First-principles data

* ScInSe3 [P3m1], sheet, 1 layer: PBE+D3(BJ) (remark: doubtful) E_vac − E_VBM 4.71 eV
* orthorhombic SnPb₃SSe₂Te [Pmmm]: PET-OMat-S (machine-learned potential) Debye temperature (elastic) 185.3 K
* GdSb [Fm-3m], (001) surface, 15.3 Å film: MACE-MPA-0 (machine-learned potential) surface energy 0.60 J/m²
* trigonal NiAgIn₃ [P3m1]: LDA average DOS within approximately ±0.2 eV of the Fermi level 0.292 states/eV per atom